Relaxed structures from a DFT study of NH adsorbed on Rh(211) precovered with 9.4 NH per nm²

They can include metastable forms and reference structures, such as a clean host or a free molecule. Learned potentials proposed many of the starting structures, and made any amorphous part.

A slab (H11N11Rh72), relaxed in rev-vdW-DF2 with the first 36 atoms held:
94
Lattice="10.4379 0 0 -2.0876 10.227 0 0 0 25" pbc="T T F"
Rh 9.394 0.852 6
Rh 7.307 2.557 6
Rh 5.219 4.261 6
Rh 3.131 5.966 6
Rh 1.044 7.67 6
Rh -1.044 9.375 6
Rh 3.479 0 6.778
Rh 1.392 1.704 6.778
Rh -0.696 3.409 6.778
Rh 7.654 5.114 6.778
Rh 5.567 6.818 6.778
Rh 3.479 8.523 6.778
Rh 5.915 0.852 7.556
Rh 3.827 2.557 7.556
Rh 1.74 4.261 7.556
Rh -0.348 5.966 7.556
Rh 8.002 7.67 7.556
Rh 5.915 9.375 7.556
Rh 0 0 8.334
Rh 8.35 1.704 8.334
Rh 6.263 3.409 8.334
Rh 4.175 5.114 8.334
Rh 2.088 6.818 8.334
Rh 0 8.523 8.334
Rh 2.436 0.852 9.112
Rh 0.348 2.557 9.112
Rh 8.698 4.261 9.112
Rh 6.611 5.966 9.112
Rh 4.523 7.67 9.112
Rh 2.436 9.375 9.112
Rh 6.959 0 9.89
Rh 4.871 1.704 9.89
Rh 2.783 3.409 9.89
Rh 0.696 5.114 9.89
Rh -1.392 6.818 9.89
Rh 6.959 8.523 9.89
Rh 9.396 0.854 10.648
Rh 7.316 2.568 10.635
Rh 5.224 4.276 10.644
Rh 1.045 7.671 10.631
Rh -1.044 9.376 10.629
Rh 3.134 5.963 10.656
Rh 3.463 0.012 11.423
Rh 1.387 1.706 11.43
Rh -0.692 3.403 11.428
Rh 7.657 5.119 11.424
Rh 5.558 6.819 11.442
Rh 3.493 8.523 11.398
Rh 5.911 0.833 12.194
Rh 3.821 2.564 12.174
Rh 1.73 4.253 12.197
Rh -0.365 5.956 12.188
Rh 7.987 7.645 12.193
Rh 5.911 9.355 12.198
Rh 8.35 1.668 12.98
Rh 6.225 3.391 12.967
Rh 4.125 5.082 13.034
Rh 2.032 6.794 13.019
Rh -0.017 8.499 12.958
Rh 8.324 10.155 13.004
Rh 2.399 9.38 13.689
Rh 2.477 0.77 13.844
Rh 8.714 4.247 14.061
Rh 6.549 5.974 14.156
Rh 0.354 2.431 14.252
Rh 4.382 7.694 14.265
Rh 4.984 1.695 14.537
Rh 6.97 0.12 14.566
Rh 2.877 3.373 14.579
Rh 0.818 5.152 14.589
Rh -1.294 6.96 14.559
Rh 6.952 8.633 14.581
N 0.721 0.553 14.698
N 8.909 2.405 14.705
N 6.859 4.121 14.66
N 2.465 7.714 14.706
N 4.691 5.826 14.759
N 3.292 1.641 15.477
H 6.606 3.643 15.543
N -0.87 5.328 15.546
H 0.536 0.095 15.603
H 8.438 2.087 15.571
H 4.409 5.379 15.645
N 7.48 7.049 15.594
H 2.022 7.468 15.604
N 1.252 3.561 15.651
N 5.302 8.791 15.664
N 6.308 1.366 15.972
H 3.055 1.378 16.444
H 9.377 5.128 16.537
H 7.348 6.872 16.599
H 1.149 3.419 16.665
H 5.198 8.667 16.68
H 5.913 0.886 16.801

A slab (H11N11Rh72), relaxed in rev-vdW-DF2 with the first 36 atoms held:
94
Lattice="10.4379 0 0 -2.0876 10.227 0 0 0 25" pbc="T T F"
Rh 9.394 0.852 6
Rh 7.307 2.557 6
Rh 5.219 4.261 6
Rh 3.131 5.966 6
Rh 1.044 7.67 6
Rh -1.044 9.375 6
Rh 3.479 0 6.778
Rh 1.392 1.704 6.778
Rh -0.696 3.409 6.778
Rh 7.654 5.114 6.778
Rh 5.567 6.818 6.778
Rh 3.479 8.523 6.778
Rh 5.915 0.852 7.556
Rh 3.827 2.557 7.556
Rh 1.74 4.261 7.556
Rh -0.348 5.966 7.556
Rh 8.002 7.67 7.556
Rh 5.915 9.375 7.556
Rh 0 0 8.334
Rh 8.35 1.704 8.334
Rh 6.263 3.409 8.334
Rh 4.175 5.114 8.334
Rh 2.088 6.818 8.334
Rh 0 8.523 8.334
Rh 2.436 0.852 9.112
Rh 0.348 2.557 9.112
Rh 8.698 4.261 9.112
Rh 6.611 5.966 9.112
Rh 4.523 7.67 9.112
Rh 2.436 9.375 9.112
Rh 6.959 0 9.89
Rh 4.871 1.704 9.89
Rh 2.783 3.409 9.89
Rh 0.696 5.114 9.89
Rh -1.392 6.818 9.89
Rh 6.959 8.523 9.89
Rh 9.389 0.841 10.627
Rh 3.124 5.959 10.626
Rh 7.307 2.559 10.67
Rh 5.228 4.268 10.662
Rh 1.042 7.672 10.677
Rh -1.045 9.376 10.671
Rh 9.738 3.4 11.402
Rh 7.657 5.12 11.414
Rh 5.559 6.812 11.448
Rh 3.482 8.509 11.43
Rh 1.386 10.224 11.418
Rh 1.397 1.686 11.451
Rh 5.898 0.863 12.199
Rh 3.847 2.557 12.17
Rh 1.729 4.244 12.158
Rh -0.377 5.984 12.207
Rh 8.015 7.653 12.216
Rh 5.907 9.359 12.165
Rh 10.4 0.014 13.004
Rh 8.362 1.642 13.009
Rh 6.252 3.382 13.021
Rh 4.145 5.125 12.99
Rh 2.097 6.765 12.996
Rh -0.045 8.487 13.065
Rh 0.356 2.576 13.728
Rh 2.418 9.354 13.812
Rh 2.407 0.892 13.864
Rh 8.706 4.237 13.852
Rh 6.63 5.905 13.867
Rh 4.533 7.695 13.856
Rh 2.829 3.451 14.524
N 9.021 0.454 14.6
Rh 4.894 1.725 14.601
Rh 0.754 5.074 14.628
N 2.752 5.52 14.586
Rh 6.98 0.079 14.709
N 6.941 4.139 14.696
Rh -1.304 6.942 14.743
Rh 6.93 8.611 14.658
N 0.653 9.352 14.674
N -0.454 3.614 15.216
N 5.838 7.056 15.221
N 3.661 8.85 15.246
H 9.432 0.955 15.402
H 3.172 5.997 15.395
N 3.141 1.812 15.519
H 6.735 3.672 15.599
H 0.468 9.101 15.654
N 0.185 6.452 15.882
N 8.425 8.36 15.867
N 6.288 1.495 15.959
H -1.454 9.223 16.004
H 0.913 7.167 16.074
H -0.664 3.412 16.203
H 5.662 6.851 16.213
H 3.424 8.582 16.212
H 2.871 1.549 16.476
H 5.92 1.071 16.832

A slab (H11N11Rh72), relaxed in rev-vdW-DF2 with the first 36 atoms held:
94
Lattice="10.4379 0 0 -2.0876 10.227 0 0 0 25" pbc="T T F"
Rh 9.394 0.852 6
Rh 7.307 2.557 6
Rh 5.219 4.261 6
Rh 3.131 5.966 6
Rh 1.044 7.67 6
Rh -1.044 9.375 6
Rh 3.479 0 6.778
Rh 1.392 1.704 6.778
Rh -0.696 3.409 6.778
Rh 7.654 5.114 6.778
Rh 5.567 6.818 6.778
Rh 3.479 8.523 6.778
Rh 5.915 0.852 7.556
Rh 3.827 2.557 7.556
Rh 1.74 4.261 7.556
Rh -0.348 5.966 7.556
Rh 8.002 7.67 7.556
Rh 5.915 9.375 7.556
Rh 0 0 8.334
Rh 8.35 1.704 8.334
Rh 6.263 3.409 8.334
Rh 4.175 5.114 8.334
Rh 2.088 6.818 8.334
Rh 0 8.523 8.334
Rh 2.436 0.852 9.112
Rh 0.348 2.557 9.112
Rh 8.698 4.261 9.112
Rh 6.611 5.966 9.112
Rh 4.523 7.67 9.112
Rh 2.436 9.375 9.112
Rh 6.959 0 9.89
Rh 4.871 1.704 9.89
Rh 2.783 3.409 9.89
Rh 0.696 5.114 9.89
Rh -1.392 6.818 9.89
Rh 6.959 8.523 9.89
Rh 9.394 0.852 10.626
Rh 3.125 5.958 10.635
Rh 1.041 7.676 10.639
Rh 7.305 2.557 10.671
Rh 5.23 4.259 10.659
Rh -1.048 9.38 10.655
Rh 3.475 0.001 11.414
Rh -0.694 3.4 11.415
Rh 7.651 5.111 11.434
Rh 5.573 6.811 11.418
Rh 3.469 8.51 11.407
Rh 1.41 1.687 11.469
Rh 5.892 0.857 12.19
Rh 3.849 2.544 12.21
Rh 1.739 4.26 12.195
Rh -0.355 5.968 12.218
Rh 7.999 7.661 12.196
Rh 5.898 9.348 12.184
Rh 2.064 6.8 12.921
Rh 10.414 0.044 13.004
Rh 8.357 1.664 13.022
Rh 4.131 5.072 12.998
Rh -0.045 8.496 13.012
Rh 6.25 3.364 13.067
Rh 0.383 2.618 13.752
Rh 4.481 7.666 13.792
Rh 2.414 9.334 13.832
Rh 2.388 0.84 13.882
Rh 8.742 4.275 13.855
Rh 6.547 5.946 14.058
Rh 2.794 3.446 14.545
Rh 7.034 8.588 14.537
N 9.019 0.431 14.59
Rh -1.34 6.826 14.576
Rh 4.917 1.725 14.707
N 6.99 4.128 14.715
N 4.646 5.934 14.669
N 0.635 9.275 14.663
Rh 4.925 10.203 14.674
Rh 0.899 5.341 14.832
N -0.324 3.776 15.193
N 3.673 8.768 15.23
H 9.455 0.904 15.394
N 3.122 1.776 15.501
H 4.177 5.655 15.558
N 7.406 6.985 15.583
H 0.436 8.836 15.581
H 6.721 3.849 15.668
N 6.389 1.378 15.884
N 2.382 4.709 15.984
N -0.002 6.663 15.984
H 7.096 2.095 16.124
H -0.518 3.491 16.165
H 3.429 8.477 16.185
H 2.963 1.487 16.475
H 7.17 6.785 16.564
H 2.095 4.276 16.88
H -0.352 6.306 16.892

A slab (H11N11Rh72), relaxed in rev-vdW-DF2 with the first 36 atoms held:
94
Lattice="10.4379 0 0 -2.0876 10.227 0 0 0 25" pbc="T T F"
Rh 9.394 0.852 6
Rh 7.307 2.557 6
Rh 5.219 4.261 6
Rh 3.131 5.966 6
Rh 1.044 7.67 6
Rh -1.044 9.375 6
Rh 3.479 0 6.778
Rh 1.392 1.704 6.778
Rh -0.696 3.409 6.778
Rh 7.654 5.114 6.778
Rh 5.567 6.818 6.778
Rh 3.479 8.523 6.778
Rh 5.915 0.852 7.556
Rh 3.827 2.557 7.556
Rh 1.74 4.261 7.556
Rh -0.348 5.966 7.556
Rh 8.002 7.67 7.556
Rh 5.915 9.375 7.556
Rh 0 0 8.334
Rh 8.35 1.704 8.334
Rh 6.263 3.409 8.334
Rh 4.175 5.114 8.334
Rh 2.088 6.818 8.334
Rh 0 8.523 8.334
Rh 2.436 0.852 9.112
Rh 0.348 2.557 9.112
Rh 8.698 4.261 9.112
Rh 6.611 5.966 9.112
Rh 4.523 7.67 9.112
Rh 2.436 9.375 9.112
Rh 6.959 0 9.89
Rh 4.871 1.704 9.89
Rh 2.783 3.409 9.89
Rh 0.696 5.114 9.89
Rh -1.392 6.818 9.89
Rh 6.959 8.523 9.89
Rh 5.211 4.254 10.626
Rh -1.052 9.37 10.625
Rh 9.392 0.852 10.672
Rh 7.306 2.565 10.662
Rh 3.127 5.968 10.677
Rh 1.052 7.668 10.666
Rh 1.393 1.691 11.439
Rh 9.738 3.4 11.417
Rh 5.561 6.81 11.404
Rh 3.48 8.519 11.42
Rh 1.382 10.222 11.431
Rh 7.661 5.101 11.454
Rh 5.926 0.839 12.195
Rh 3.813 2.547 12.166
Rh 1.721 4.274 12.204
Rh -0.324 5.957 12.191
Rh 7.99 7.658 12.151
Rh 5.886 9.383 12.209
Rh 8.303 1.682 13.039
Rh 6.214 3.434 13.007
Rh 4.187 5.069 13.007
Rh -0.028 8.535 12.976
Rh -2.077 10.176 13.003
Rh 2.057 6.791 13.071
Rh 6.616 6.008 13.724
Rh 0.3 2.531 13.834
Rh 2.454 9.372 13.81
Rh 2.453 0.864 13.852
Rh 8.651 4.292 13.852
Rh 4.513 7.658 13.894
Rh -1.36 6.901 14.539
Rh 4.916 1.746 14.649
N 4.899 3.825 14.593
Rh 6.984 8.518 14.638
N -1.449 8.954 14.58
Rh 7.061 0.109 14.689
N 8.959 2.525 14.672
Rh 2.86 3.42 14.684
Rh 0.743 5.141 14.724
N 2.719 7.657 14.709
N 3.762 0.246 15.235
N 1.568 2.016 15.221
N 5.818 7.026 15.243
H 5.335 4.291 15.402
H -1.059 9.438 15.401
N -1.065 5.233 15.472
H 8.639 2.201 15.601
H 2.399 7.452 15.666
N 2.27 4.879 15.84
N 6.383 1.484 15.948
H 2.975 5.623 15.983
N 6.399 9.839 15.976
H 1.355 1.769 16.197
H 5.625 6.779 16.224
H 1.47 10.197 16.205
H 9.149 4.933 16.428
H 6.056 1.021 16.819
H 5.965 9.397 16.81

A slab (H11N11Rh72), relaxed in rev-vdW-DF2 with the first 36 atoms held:
94
Lattice="10.4379 0 0 -2.0876 10.227 0 0 0 25" pbc="T T F"
Rh 9.394 0.852 6
Rh 7.307 2.557 6
Rh 5.219 4.261 6
Rh 3.131 5.966 6
Rh 1.044 7.67 6
Rh -1.044 9.375 6
Rh 3.479 0 6.778
Rh 1.392 1.704 6.778
Rh -0.696 3.409 6.778
Rh 7.654 5.114 6.778
Rh 5.567 6.818 6.778
Rh 3.479 8.523 6.778
Rh 5.915 0.852 7.556
Rh 3.827 2.557 7.556
Rh 1.74 4.261 7.556
Rh -0.348 5.966 7.556
Rh 8.002 7.67 7.556
Rh 5.915 9.375 7.556
Rh 0 0 8.334
Rh 8.35 1.704 8.334
Rh 6.263 3.409 8.334
Rh 4.175 5.114 8.334
Rh 2.088 6.818 8.334
Rh 0 8.523 8.334
Rh 2.436 0.852 9.112
Rh 0.348 2.557 9.112
Rh 8.698 4.261 9.112
Rh 6.611 5.966 9.112
Rh 4.523 7.67 9.112
Rh 2.436 9.375 9.112
Rh 6.959 0 9.89
Rh 4.871 1.704 9.89
Rh 2.783 3.409 9.89
Rh 0.696 5.114 9.89
Rh -1.392 6.818 9.89
Rh 6.959 8.523 9.89
Rh 9.407 0.858 10.646
Rh 7.308 2.559 10.638
Rh 5.222 4.275 10.646
Rh 1.042 7.668 10.611
Rh 3.123 5.96 10.66
Rh -1.048 9.366 10.66
Rh 3.463 0.002 11.421
Rh 1.393 1.704 11.428
Rh -0.693 3.408 11.427
Rh 7.653 5.117 11.427
Rh 5.566 6.819 11.428
Rh 3.485 8.507 11.421
Rh 5.918 0.857 12.191
Rh 3.824 2.571 12.178
Rh 1.715 4.245 12.208
Rh -0.373 5.935 12.181
Rh 7.991 7.642 12.208
Rh 5.929 9.374 12.178
Rh 8.349 1.677 12.975
Rh 6.236 3.402 12.975
Rh 4.104 5.084 13.009
Rh 2.067 6.832 13.015
Rh 0.018 8.505 13.015
Rh 8.336 10.151 13.009
Rh 2.462 9.406 13.664
Rh 2.517 0.79 13.869
Rh 4.446 7.738 13.869
Rh 0.365 2.467 14.078
Rh 8.697 4.259 14.15
Rh 6.52 5.964 14.078
N 0.813 7.388 14.541
Rh 6.953 0.118 14.56
Rh 4.988 1.723 14.56
Rh 2.891 3.401 14.587
Rh 6.93 8.626 14.587
N 0.736 0.611 14.671
N 8.952 2.407 14.684
N 6.831 4.138 14.684
Rh 0.838 5.248 14.717
N 4.627 5.957 14.671
Rh -1.289 6.984 14.717
H 1.214 7.878 15.354
N 3.298 1.681 15.507
N 5.162 8.681 15.507
H 0.51 0.235 15.604
H 8.582 2.03 15.574
N 1.215 3.545 15.56
H 6.536 3.701 15.574
H 4.303 5.66 15.604
N 7.405 7.013 15.56
N -0.906 5.283 15.667
N 6.308 1.333 15.982
H 3.063 1.431 16.478
H 1.031 3.322 16.547
H 7.224 6.788 16.547
H 4.965 8.4 16.478
H 9.36 5.072 16.66
H 5.912 0.848 16.808
